When CsZnF$_3$ in P6$_3$/mmc is calculated with DFT (r2SCAN), the low-frequency dielectric constant is 10.

We ran r2SCAN+rVV10 on ZrTi$_2$S$_6$ in C2/m and found that its low-frequency dielectric constant is 75.

When LiF in P4$_2$/mnm is calculated with r2SCAN+rVV10, the low-frequency dielectric constant is 4. In the lab, LiF (Fm-3m) shows a static permittivity of 8.8.

When HoTaO4 in P2/c is calculated with DFT (r2SCAN), the low-frequency dielectric constant is 16.

We ran DFT (r2SCAN) on KTlCl$_2$ in Fm$\bar{3}$m and found that its low-frequency dielectric constant is 20.

When YPaPoO6 in Cmcm is calculated with DFT (r2SCAN), the low-frequency dielectric constant is 57.

When TlCaBr3 in Cmcm is calculated with DFT (r2SCAN), the low-frequency dielectric constant is 12.

When NaLi3Zn2Cl8 in P21/m is calculated with r2SCAN+rVV10, the low-frequency dielectric constant is 7.

When Sc$_2$Se$_3$ in P$\bar{3}$1m is calculated with DFT (r2SCAN), the low-frequency dielectric constant is 23.

When Rb$_2$ZrF$_6$ in P$\bar{3}$m1 is calculated with r2SCAN+rVV10, the low-frequency dielectric constant is 7.

When rhombohedral BaTiO3 in R3m is calculated with DFT (LDA), the low-frequency dielectric constant is 88. Experimentally, it has a static permittivity of 500 (trigonal, 173 to 203 K, approximate, below 1e8 Hz).

We ran DFT (r2SCAN) on Sc(CN$_2$)F in Pmmm and found that its low-frequency dielectric constant is 12.

We ran DFT (r2SCAN) on InGa$_3$Se$_6$ in P1 and found that its low-frequency dielectric constant is 11.

We ran DFT (r2SCAN) on Sr$_7$ClF$_{13}$ in P3 and found that its low-frequency dielectric constant is 9.

We ran DFT (r2SCAN) on MgAs$_2$P$_2$ in P2$_1$/c and found that its low-frequency dielectric constant is 13.

We ran DFT (r2SCAN) on Li$_2$ZrTeO$_6$ in R3 and found that its low-frequency dielectric constant is 20.

When BaMgF$_4$ in Cmc2$_1$ is calculated with r2SCAN+rVV10, the low-frequency dielectric constant is 10. When BaMgF4 (Cmc21) is measured, the static permittivity is 10 (film).

When CeTi2O6 in P-31m is calculated with DFT (r2SCAN), the low-frequency dielectric constant is 62.

When CsSnS$_3$ in P$\bar{1}$ is calculated with r2SCAN+rVV10, the low-frequency dielectric constant is 9.

We ran r2SCAN+rVV10 on CuAu-ordered InGaP$_2$ in P$\bar{4}$m2 and found that its low-frequency dielectric constant is 12.

When Tl$_2$ZrTeO$_6$ in Fm$\bar{3}$m is calculated with DFT (r2SCAN), the low-frequency dielectric constant is 40.

When KNaSe in P4/nmm is calculated with r2SCAN+rVV10, the low-frequency dielectric constant is 8.

When Li2ZrF6 in P-31m is calculated with r2SCAN+rVV10, the low-frequency dielectric constant is 9.

We ran r2SCAN+rVV10 on CsLiHf$_2$S$_5$ in C2/m and found that its low-frequency dielectric constant is 17.

We ran DFT (r2SCAN) on TaO2(OCN) in Pc and found that its low-frequency dielectric constant is 67.

When CaThP$_2$ in R$\bar{3}$m is calculated with r2SCAN+rVV10, the low-frequency dielectric constant is 27.

We ran DFT (r2SCAN) on Tl$_2$CaF$_4$ in I4/mmm and found that its low-frequency dielectric constant is 9.

When GaBr$_2$O$_4$(ClO$_2$) in P1 is calculated with DFT (r2SCAN), the low-frequency dielectric constant is 5.

When Cs3BiBr6 in P21/c is calculated with r2SCAN+rVV10, the low-frequency dielectric constant is 7.

When BeSbAs in Pna2$_1$ is calculated with DFT (r2SCAN), the low-frequency dielectric constant is 12.

We ran DFT (r2SCAN) on MgBe4S5 in P21 and found that its low-frequency dielectric constant is 7.

When IrBrCl$_2$ in C2/m is calculated with r2SCAN+rVV10, the low-frequency dielectric constant is 5.